DFT results

HfN in P63/mmc, (10-10) surface, 10.9 Å film
functional: AM05
density of states within about 0.2 eV of the Fermi level: 0.381 states/eV per atom

Nb₄C₂PS in P6̄m2, nitrogen at the carbon position, (0001)-oriented, in-plane biaxial strain of +2.4%, 1 of 8 sites doped
functional: GGA-PBE
remark: doubtful
substitution energy: -0.19 eV

Rh2O3 in R-3c, (0001) surface, 7.0 Å film
functional: GGA-PBE
theoretical smallest direct gap: 0.357 eV
lab value: bulk Rh2O3 (III, Pbca): band gap 1.2 eV

rutile manganous fluoride, iron at the manganese position, 1 in every 8 substituted
functional: r²SCAN
lattice constant a: 4.842 Å
lattice constant c: 3.297 Å
mean distance from the doped site to its 6 nearest neighbours: 2.083 Å
change in volume per atom: -1.038 %

dicopper sulfide, thin film exposing the (001) face, approximately 8 Å thick, with Ag on the outermost Cu sites
functional: GGA-PBEsol
electron affinity: 3.38 eV

Ir₂Al₉ in P2₁/c
functional: LDA
theoretical band gap: 0.00 eV

(110)-oriented zinc-blende Si₀.₅Ge₀.₅ surface, 5.9 Å film with H-terminated surfaces
functional: HSE06@PBE
theoretical band gap: 2.17 eV
lab value: Si0.5Ge0.5 (alloy, amorphous): optical gap 1.45 eV (film, hydrogenated a-Si,Ge:H, about 50 at.% Ge, glow discharge, Tauc plot)

Zn2SeTe in P3m1, (11-20) surface, 8.3 Å film
functional: GGA-PBEsol
ionization energy: 5.52 eV

(0001)-oriented corundum-type diindium trioxide surface in R3̄c, film 9.7 angstroms in thickness
functional: GGA-PBEsol
ionization energy: 6.58 eV
lab value: In2O3 (Ia-3): ionisation energy 8.15 eV

hexagonal indium mononitride, magnesium at the indium position, 1 in every 18 substituted
functional: r²SCAN
lattice constant a: 3.540 Å
lattice constant c: 5.710 Å
mean distance from the doped site to its 4 nearest neighbours: 2.103 Å
change in volume per atom: -0.954 %

epsilon-indium(II) selenide in P6̄m2, isolated sheet, number of layers: 1
functional: MACE-MPA-0+D3(BJ) (machine-learned potential)
cleavage energy: 0.28 J/m²

cubic strontium titanium trioxide in Pm3̄m, neutral titanium antisite on the strontium site, 40-atom supercell
functional: AM05
theoretical widest gap near the Fermi level: 1.691 eV
theoretical gap between filled and empty levels: 0.000 eV
lab value: undoped SrTiO3 (Pm-3m): band gap 3.2 eV (298 K)